First-principles data

AlGa2P3 (space group I-4m2, No. 119), +3% biaxial strain parallel to (001) by PBEsol → length of lattice vector a 3.970 Å, unit cell dimension c 15.86 Å, theoretical density 3.446 g cm⁻³, average nearest-neighbour interatomic distance 2.384 Å, shortest Al nearest-neighbour distance 2.384 Å, longest Al–neighbour distance in the first coordination sphere 2.384 Å
NbMoAl10 (space group R-3, No. 148), uniaxially strained by -1% along [0001] by PET-OMat-S (machine-learned potential) → mean atomic volume 16 A^3/atom
CsPbIClBr (space group Pmmm, No. 47) by PBEsol → mean atomic volume 42 A^3/atom
Sn2PtS3Se3 (space group Cm, No. 8) by rVV10 → mean atomic volume 24 A^3/atom